Computed values

compound	symmetry	case	method	remark	E_form [eV]
Al2Ni2PtRu	P4mm, #99	neutral Al_Ni center (13-fold site), 24-site supercell, all Δμ = 0 relative to the elemental phases	PET-OMat-S (machine-learned potential)	-	-0.4
Zn2Cu2Sr3As4	P-3m1, #164	neutral Cu_As center (3-fold site), 33-site supercell, all Δμ = 0 relative to the elemental phases	r2SCAN+rVV10+SOC	doubtful: it includes the strain energy of another functional's geometry	3.8
Ga6InP5As2	R3m, #160	neutral V_P center (site 1 of 5), 42-site supercell, all Δμ = 0 relative to the elemental phases	r2SCAN meta-GGA	-	3.9
Bi2Sb2SeTe5	C2/m	neutral Bi vacancy, 30-atom cell, from the pure elements	optB88-vdW	doubtful: it includes the strain energy of another functional's geometry	2.6
Na3Sr2CaSb2Bi	Amm2, #38	neutral V_Bi center, 36-site supercell, all Δμ = 0 relative to the elemental phases	DFT-LDA	doubtful: it includes the strain energy of another functional's geometry	3.3
Cs2TeCl4I2	I4/mmm	neutral Te vacancy, 36-atom cell, from the pure elements	r2SCAN+rVV10	doubtful: it includes the strain energy of another functional's geometry	4.9
Ba2In3Ga4Sn	P-4m2	neutral Ga interstitial, 30-atom cell, from the pure elements	DFT (PBEsol)	doubtful	1.7
Ga2Ru2Sc	P4/mbm, #127	neutral Sc_Ru center, 30-site supercell, all Δμ = 0 relative to the elemental phases	HSE06 hybrid DFT	doubtful: it includes the strain energy of another functional's geometry	1.0
ordered AlP0.5Sb0.5	R3m, #160	neutral V_Al center (next to 3 P and 1 Sb), 72-site supercell, all Δμ = 0 relative to the elemental phases	DFT (PBEsol)	doubtful	2.4
ordered ZnS0.75Te0.25	Amm2, #38	neutral V_S center (site 1 of 2), 32-site supercell, all Δμ = 0 relative to the elemental phases	HSE06 hybrid DFT	-	3.3
Zn2CdO3	Pm, #6	neutral V_Cd center (site 1 of 2), 24-site supercell, all Δμ = 0 relative to the elemental phases	BLYP+D3(BJ)	doubtful: it includes the strain energy of another functional's geometry	5.1
WB4	P6_3/mmc, #194	neutral B_i center, W-rich environment, 40 atoms per supercell	HSE06 hybrid DFT	doubtful: it includes the strain energy of another functional's geometry	4.2
Ti2HfN3	P-1, #2	neutral H_i center, 24-site supercell, all Δμ = 0 relative to the elemental phases	DFT (PBEsol)	-	1.9
Pt3SSe3Te2	Cm, #8	neutral Te_Se center (site 1 of 3), 27-site supercell, all Δμ = 0 relative to the elemental phases	rVV10	-	0.3
Ti7TaSi7Ge	Pm, #6	neutral V_Si center (site 1 of 7), 32-site supercell, all Δμ = 0 relative to the elemental phases	optB88-vdW	doubtful: it includes the strain energy of another functional's geometry	1.6
Ga2NiRhSr	I-4m2, #119	neutral C_i center, 25-site supercell, all Δμ = 0 relative to the elemental phases	SOGGA	doubtful: it includes the strain energy of another functional's geometry	1.9
Mo3TaSe6Te2	P1, #1	neutral Mo_i center, 24-site supercell, all Δμ = 0 relative to the elemental phases	r2SCAN meta-GGA	doubtful: it includes the strain energy of another functional's geometry	1.6
Mg2Cd2Zn3S7	P1	neutral Mg interstitial, 28-atom cell, from the pure elements	DFT (PBEsol)	-	1.3
Pt4S2Se5Te	P3m1	neutral Pt vacancy (site 3 of 4), 36-atom cell, from the pure elements	r2SCAN+D3(BJ)	-	3.6
AlIn2PAs2	P3m1, #156	neutral V_P center (next to 3 Al and 1 In), 48-site supercell, all Δμ = 0 relative to the elemental phases	PET-OMat-S (machine-learned potential)	-	2.9
UAsS	P4/nmm, #129	neutral H_i center, 24-site supercell, all Δμ = 0 relative to the elemental phases	r2SCAN meta-GGA	-	1.5
Mo3S3Br	R-3, #148	neutral Br_Mo center, 28-site supercell, all Δμ = 0 relative to the elemental phases	PET-OMat-S (machine-learned potential)	-	3.8
BaMg2AgGa	I4mm	neutral Ga-on-Ag antisite, 25-atom cell, from the pure elements	PET-OMat-S (machine-learned potential)	doubtful: it relaxed to a cell whose proportions differ from the given one's by over 8%	-0.3
Ga7P2As5	I-4m2, #119	neutral V_P center, 28-site supercell, all Δμ = 0 relative to the elemental phases	DFT (PBEsol)	-	2.9
SnHfS4	C2/m, #12	neutral V_Hf center, 36-site supercell, all Δμ = 0 relative to the elemental phases	r2SCAN+D3(BJ)-ATM	-	7.7
ordered Na0.5Li0.5BaH3	P4/mmm, #123	neutral Na_Li center, 40-site supercell, all Δμ = 0 relative to the elemental phases	MACE-MPA-0 (machine-learned potential)	-	0.9
ZnCd5STe5	Pmm2, #25	neutral V_Cd center (site 3 of 5), 24-site supercell, all Δμ = 0 relative to the elemental phases	SG4	doubtful: it includes the strain energy of another functional's geometry	2.3
SnIn2AgSr	I4mm, #107	neutral Ag_i center, 25-site supercell, all Δμ = 0 relative to the elemental phases	HSE06 hybrid DFT	doubtful: it includes the strain energy of another functional's geometry	1.6
BiSn4Te5	R-3m, #166	neutral Bi_Te center (site 3 of 3), 30-site supercell, all Δμ = 0 relative to the elemental phases	DFT (PBEsol)	doubtful: it relaxed to a cell whose proportions differ from the given one's by over 8%	0.2
Pd2LaMg10	P-1, #2	neutral V_Mg center (10-fold site), 26-site supercell, all Δμ = 0 relative to the elemental phases	r2SCAN meta-GGA	-	1.0
Ir4FeRu	Pmmm, #47	neutral V_Ru center, 36-site supercell, all Δμ = 0 relative to the elemental phases	r2SCAN meta-GGA	-	2.1
Al4CuNi3	Im-3m, #229	neutral O_i center, 32-site supercell, all Δμ = 0 relative to the elemental phases	DFT (PBEsol)	-	-0.8